DFT results

compound; symmetry; system; theory; remark; VBM depth below vacuum [eV]
BaAg2HfSe4; I222; (001) surface, 8.5 Å film; DFT (PBEsol); -; 5.5
CaS2O6; R3, rhombohedral; 2D sheet, 2L; r²SCAN+D3(BJ); doubtful; 8.5
BNbO4(110) surface; F-43m, cubic; 8.1 Å thick layer; DFT-LDA; -; 6.0
BeP2; P41212; (001) surface, 17.0 Å film; HSE06 hybrid DFT; -; 5.9
WMoS2Te2; -; neutral S-site vacancy (V_S) (next to 2 Mo and 1 W) in a sheet, 36-atom simulation cell; DFT-LDA; doubtful; 4.4
Cs2HgClBr3(100) surface; Immm, orthorhombic; 13.6 Å thick layer; DFT (PBEsol); -; 5.4
In3Al2P3Sb2(11-20) surface; R3m, rhombohedral; 6.3 Å thick layer; r2SCAN meta-GGA; -; 5.3
VAlF5(001) surface; Immm, orthorhombic; 11.3 Å thick layer; r²SCAN+D3(BJ)-ATM; -; 6.1
Mg2Cd3Se2Te3(100) surface; Imm2, orthorhombic; 6.7 Å thick layer; r2SCAN meta-GGA; doubtful: the cells may differ in a second way, such as a distortion that only some of them made, so their differences needn't come from the stated change; 5.6
CdHg2Zn2Se5(100) surface; I-4m2, tetragonal; 6.3 Å thick layer; r2SCAN meta-GGA; -; 5.6
SnGeO3; P2_1/c, monoclinic; 2D sheet, 2L; HSEsol+SOC; -; 6.5
MgHg4SeTe4(010) surface; Imm2, orthorhombic; 4.6 Å thick layer; DFT (PBEsol); -; 5.1
MgSn4ZnO6; -; neutral Mg on the Sn site (Mg_Sn) (site 3 of 4) in a sheet, 36-atom simulation cell; LDA+U; doubtful; 5.2
SrGeN2; P21/c; (001) surface, 10.5 Å film; r²SCAN+SOC; -; 3.3
YCoSn(100) surface; Pnma, orthorhombic; 3.6 Å thick layer; r2SCAN meta-GGA; -; 3.5
NaAuC2; P4/mmm; (110) surface, 7.9 Å film; PBEsol+D3; -; 5.5
Sb2SSe2; R-3m; sheet, 2 layers; r²SCAN+D4; -; 5.4
BaSn2Te3(100) surface; C2/c, monoclinic; 14.0 Å thick layer; TPSS; -; 5.3
CaZnAs(010) surface; C2/m, monoclinic; 4.2 Å thick layer; DFT (PBEsol); -; 3.1
Ga3PAs2; Cc; (010) surface, 5.9 Å film; TASK; -; 5.3
HfTaSi2C4(11-20) surface; P3m1, trigonal; 6.5 Å thick layer; HSE06 hybrid DFT; -; 4.1
LiZrRhPb; F-43m; (110) surface, 11.5 Å film; HSE06 hybrid DFT; -; 3.3
orthorhombic CaTiO3(001) surface; -; 8.0 Å thick layer; r2SCAN meta-GGA; -; 6.4
Cs2GeI4(100) surface; I4/mmm, tetragonal; 14.5 Å thick layer; DFT-LDA; -; 4.8
MgPbSSe; P-6m2; (11-20) surface, 10.0 Å film; HISS; -; 5.7
CsSrSbBr6(11-20) surface; P312, trigonal; 11.4 Å thick layer; vdW-DF2; doubtful: the cells may differ in a second way, such as a distortion that only some of them made, so their differences needn't come from the stated change; 6.6
Sr2SbSnP(010) surface; P2_1/m, monoclinic; 13.2 Å thick layer; optB88-vdW; -; 3.9
SrTcO3; -; slab cut parallel to the (110) plane, approximately 10 Å thick, indexed in the unit cell of the ordered structure; HSEsol; -; 4.5
PbSe(11-20) surface; P6_3/mmc, hexagonal; 8.4 Å thick layer; r2SCAN meta-GGA; -; 4.7
SrIn2SnO6; -; slab cut parallel to the (11-20) plane, approximately 11 Å thick, indexed in the unit cell of the ordered structure; DFT (PBEsol); -; 6.6
Cs2MgSnTe4(100) surface; I-42m, tetragonal; 4.5 Å thick layer; DFT (PBEsol); -; 5.2
KScSe2(11-20) surface; R-3m, rhombohedral; 9.9 Å thick layer; HISS; -; 5.2